According to r²SCAN with semicore states, an O atom (bonded to 1 In and 2 Zn at 1.92 to 2.12 Å) in a-InGaZnO₄ at a low density of 4.75 g/cm³ (no defects, quench #6) (remark: such values missed their lab check; a learned potential made the glass) has a ¹⁷O quadrupolar coupling constant C_Q of 4.42 MHz.

According to DFT (r2SCAN), an O atom (bonded to 2 Ga; to 3 Ga without the defect; 2.14 Å from the defect) at interstitial H (charge +1; as a hydroxyl; nearest metals Ga at 2.5 Å, Zn at 2.7 Å, In at 2.8 Å, Ga at 3.4 Å and Ga at 3.4 Å) in amorphous multicomponent oxide with In, Ga and Zn cations in a mole ratio of 1:3:2 (remark: such values missed their lab check; a learned potential made the glass; the sign means little, as η is near 1) has a ¹⁷O quadrupolar coupling constant C_Q of -6.12 MHz and an EFG asymmetry parameter η of 0.99.